Simulation summary

We ran r²SCAN on Rh2FeGe (P4/mmm) and found that its total magnetic moment per atom is 0.0 Bohr magnetons per atom. Experiment gives Rh2FeGe (phase not stated) a saturation moment per atom of 0.547 μB (77 K, in 3 kOe).
When C13H12BrF3O2 (P21) is calculated with r2SCAN+rVV10 shifted to the HSE06 gap, the long-wavelength refractive index is 1.72, the high-frequency dielectric constant is 2.96, the refractive index at 589 nm is 1.77, the double refraction at long wavelengths is 0.331, the Δn(589 nm) is 0.407 and the Abbe number Vd is 18.